Computed values

Crystal, Space group, Case, Method, Result
MgSr, Pm-3m, -, PET-OMAD-S (machine-learned potential), atomic volume 35.1 Å3/atom
zinc-blende AlP, F-43m, "+2% uniaxial strain along [111], other dimensions held", LAK, energy relative to the unstrained structure 4.710 meV atom⁻¹; uniaxial stress (tension positive) 3.609 GPa